Compound  Space group  Method  V/N [A^3/atom]
BaCaNi₄P₄  P4/mmm, tetragonal  DFT (PBEsol)  15.8